Simulation summary

Zr3Ti3Ge2Sb [P-62m] by PBEsol => volume 18 Å³/atom
tetragonal BiRh2Nb2Sb [P-4m2] by PBEsol+SOC => density of states within about 0.4 eV of the Fermi level 1.152 states/eV per atom, largest spin moment on one atom 0.000 μB
trigonal Al3As3Si3SeS2 [P31m] by rVV10 => calculated band gap 1.0 eV
hexagonal Ag3Ti [P6_3/mmc], -2% biaxial strain in the (0001) plane by r2SCAN (remark: doubtful) => lowest optical phonon at the zone centre (negative if imaginary) -186.1 cm⁻¹
tetragonal CuNi2Co [P4/mmm] by r2SCAN (remark: without LO-TO splitting) => highest zone-center phonon frequency 294 cm-1
cubic barium telluride [Pm-3m] by PBEsol (remark: doubtful) => static dielectric constant 29
β-GaS [P63/mmc], +3% uniaxial strain along [11-20] by r2SCAN+D3(BJ) => lowest optical phonon at the zone centre (negative if imaginary) 20.41 cm⁻¹
cubic Mn2W [Fd-3m] by PBEsol (remark: without LO-TO splitting) => highest zone-center phonon frequency 324 cm-1